Calculations on CaScAl6 [P4/mmm] (-1.5% biaxial strain in the (001) plane) with PBEsol yield a mean atomic volume of 17.6 Å^3/atom.

With PET-OMat-S (machine-learned potential), we obtain for LaAgInGa2 [Imm2] (remark: without LO-TO splitting) a highest phonon wavenumber at q = 0 (without LO–TO splitting) of 210 cm^-1.